Simulation summary

Within Stillinger-Weber (force field), 4H-ZnS (No. 186) (initial structure: P63mc) is found to have an energy relative to the R3m (form 1) structure of 0.00 meV/atom.